Calculated properties

formula, symmetry, system, functional, remark, result
chlorine incorporated in place of oxygen in an amorphous Ga-Zn-O network (Ga-to-Zn ratio of 2 to 1), -, "at EF = E_CBM, against ½Cl₂ and ½O₂", DFT (r2SCAN), a learned potential made the glass; not checked against measurements, σ of the defect formation energy E^f over all sampled sites for q = +1 0.56 eV
solid Cu(C5H2F7N2)2 (C5H2F7N2 has SMILES N=C(C(F)=C([NH-])C(F)(F)F)C(F)(F)F), -, "molecular crystal, space group P21/c, Z = 4 in the primitive cell", r²SCAN+rVV10//rev-vdW-DF2, the same calculation in rev-vdW-DF2 missed its lab check on differences between like compounds, molar sublimation enthalpy Δ_subH_m(298 K) 141.7 kJ/mol
α-quartz silica, #154, "defect pair of magnesium substituting for silicon and the oxygen vacancy (MgSi–VO), net spin moment: 0 μB for charge 0, 1 μB for charge -1, metastable defect configuration for charge -1", hybrid DFT (HSE06), -, "ΔQ in the one-dimensional configuration coordinate diagram (0/-1) 10.46 amu^½ Å; largest atom displacement on changing charge state, 0/-1 1.02 Å"
reaction Ir(C2H4)2(acac)(g) + 7 NH3(g) → Ir(s) + 7 HCN(g) + 2 CO(g) + 29/2 H2(g), -, acac: acetylacetonate, RPBE//rev-vdW-DF2, "this method missed its lab check, putting depositions too far uphill", "reaction energy (electronic) 16.17 eV; ΔrG at 200 °C, pi = 1 bar for every gas 2.88 eV; ΔrG at 300 °C, pi = 1 bar for every gas 0.81 eV; ΔrG at 400 °C, pi = 1 bar for every gas -1.29 eV"
alpha-alumina, -, "defect pair of calcium substituting for aluminum and interstitial hydrogen (Ca_Al–Hᵢ), charge 0, atom: O with 3 Al at 1.79 to 1.91 Å and 1 Ca at 2.07 Å, 2.1 Å from the defect", r²SCAN ΔSCF, such values missed their lab check, O 1s core-level shift relative to the perfect crystal -0.75 eV; initial-state contribution to the O 1s core-level shift relative to the perfect crystal -0.84 eV; ΔEB(O 1s) due to final-state effects (vs. the pristine host) 0.09 eV
single Ir-for-Si substitution 2.8 Å deep in the Si/Ti-terminated C54-TiSi₂(131) slab, -, "lattice parameters a < b < c, Ir moves off the lattice site on relaxation", rev-vdW-DF2, this method missed its lab check on pure metals, "Ir_Si defect formation energy with chemical potentials from solid Ir and solid Si 0.41 eV; E_seg (vs. equivalent site 4.6 Å deep, negative when this site is preferred) -0.59 eV"
amorphous indium gallium zinc oxide with an atomic ratio of In:Ga:Zn = 2:3:1, -, "In atom (bonded to 6 O; 3.87 Å from the defect) at an O vacancy with one H 2.9 Å away (charge -1; as H on metal; the missing O was bonded to 1 In and 2 Ga; the metals nearest to the vacant site are Ga at 1.4 Å, Ga at 1.6 Å, In at 2.2 Å, Ga at 2.8 Å and Ga at 3.5 Å)", DFT (r2SCAN), "such values missed their lab check, which had only other elements; a learned potential made the glass; metals trap two of the electrons, and in HSE06 such forms are almost never as stable as charge +1", ¹¹⁵In quadrupolar coupling constant C_Q 299 MHz; η (EFG) 0.65
an O vacancy near the interface of HfO2 on Ga-terminated GaAs(001), -, "0.4 Å into the amorphous HfO2 from interface 2, the lower cation-terminated (001) face of GaAs against HfO2, at a site bonded to 2 Ga + 1 Hf", TASK, one site in one model; one charge is only metastable; a lower structure may be missing; the same calculation in HSE06 missed its lab check, defect transition level (+2/0) above EV of GaAs -0.10 eV
monoclinic ZrO₂(1̄11) hydroxylated to 4.5 bridged OH groups/nm², -, "surface O atom (bonded to 3 Zr, and to Hf of the adsorbate; 1.0 Å below the adsorbate-free surface's top heavy atom; one of 2 alike) beside the adsorbed product of the step O-H* + O-Hf(NEtMe)3* → (O)2Hf(NEtMe)2* + HNEtMe (earlier: Hf(NEtMe)4 binds at O-H and loses NEtMe as HNEtMe), surface coverage 0.75 nm⁻²", HSE06 ΔSCF on r²SCAN+rVV10 geometries, "its lab check passed, but had no case like this; the product may have lower forms", "O 1s binding energy (referenced to the vacuum level of the adsorbate-free surface, calibrated to one measured line) 534.27 eV; oxygen 1s core-electron binding energy shift (ΔCEBE) from the same level in the substrate -0.36 eV"
Ge4Se3S, P-1, "Re on Ge's site, an ordered alloy, on the 2i site with 1 S + 2 Se neighbours at a mean 2.53 Å, with the pure elements as reservoirs", r²SCAN+rVV10 with HSE06 band edges, not checked against measurements, formation energy for EF in the middle of the band gap 1.77 eV; defect charge state q (EF at midgap) -1 e
vacuum-separated ZrO₂ (001) slab containing 6 cation layers and constructed from the monoclinic structure (space group P21/c), -, "2×1, no adsorbates, 2 In_Zr + 1 V_O / 54 Å², dopants mid-film", r²SCAN+rVV10, not checked against measurements; the doped film is only metastable; the k-mesh can miss a band edge, ionization potential (IP) at the face with the higher vacuum level 8.12 eV; IP (surface with the lower vacuum level) 7.81 eV; electron affinity (EA) at the higher-vacuum-level face 4.46 eV; electron affinity of the surface with the lower vacuum level 4.15 eV; calculated bandgap (counting any surface states) 3.66 eV
polar-oriented GaN with SiO₂ overlayers, -, N atom (bonded to 4 Ga at 1.87 to 1.98 Å; 2.0 Å from the defect's centre; 1.6 Å into the GaN from the interface at the Ga face (0001) of GaN) at a Ga dangling bond (backed by three N) (charge 0; spin moment 1 μB; 0.7 Å into the GaN from the interface at the Ga face (0001) of GaN) in a stack, PBEsol ΔSCF on HSE06 geometries, atoms' shifts narrowly missed their lab check; one small model of the interface; the mean of any spin-split line, EB(N 1s) − ⟨EB⟩(N 1s inside defect-free GaN) -0.53 eV
gaseous InMe(iBu), -, name: isobutyl(methyl)indium, G0W0@ωB97X-D3(BJ)//ωB97X-D3(BJ), not checked against measurements, "binding energy of the occupied level numbered 7 from the HOMO, degenerate sets counted once 12.6 eV; binding energy of the occupied level numbered 8 from the HOMO, degenerate sets counted once 12.9 eV; binding energy of the occupied level numbered 9 from the HOMO, degenerate sets counted once 13.5 eV; binding energy of the occupied level numbered 10 from the HOMO, degenerate sets counted once 13.9 eV; binding energy of the occupied level numbered 11 from the HOMO, degenerate sets counted once 14.9 eV; binding energy of the occupied level numbered 12 from the HOMO, degenerate sets counted once 15.8 eV"
amorphous indium gallium zinc oxide with an atomic ratio of In:Ga:Zn = 5:1:3, -, "O atom (bonded to 3 In and 1 Ga; 3.26 Å from the defect) at interstitial H (charge +1; as a hydroxyl; nearest metals In at 2.6 Å, In at 2.6 Å, In at 2.7 Å, In at 2.7 Å and In at 2.8 Å)", DFT (r2SCAN), "not checked against measurements; a learned potential made the glass; without the cell's charged background, about 0.2 eV higher per unit of positive charge; with the core hole its sign may differ", initial-state contribution to the O 1s binding energy shift from the average over O atoms in the defect-free film -0.34 eV; defect-induced initial-state shift in the O 1s binding energy of the same atom -0.04 eV
second transition state in the aqueous oxidation of the Ge-Ge bond of GeH(GeH3)(OH)-GeH3 (a cluster model of germanium) by H2O2 with HCl, -, "3 further explicit waters, etchant at 1 mol/L, its parts already together, multistep oxidation; at this point: H transfer", B3LYP-D4/C-PCM, -, interatomic distance r(Ge-Ge) for the bond to the departing group 2.443 Å; magnitude of the imaginary wavenumber 188 cm^-1
"amorphous Si₂N₂O terminated with 1.7 NH₂, 3.4 OH and 3.4 NH groups per nm²", -, "etch step (*NH)2(*O)SiF + HCl(g) → (*NH)(*O)SiClF + *NH2 (HCl breaking the Si-N back bond), starting coordination of the Si site: 1 F at 1.59 Å + 1 O at 1.64 Å + 2 N at 1.69, 1.71 Å, scissile bond 1.71 Å, A_cell = 1.18 nm²", r²SCAN+rVV10, "this method missed its lab check on barriers; a higher saddle may lie on the way; its edge-sharing tetrahedra may be unusually reactive; one patch of a glass that a learned potential made; one site of one small amorphous model; the saddle covers only a later part of the step; the saddle covers only part of the step; the surface is metastable, as it has a lower form", "backward activation energy Ea,b 0.86 eV"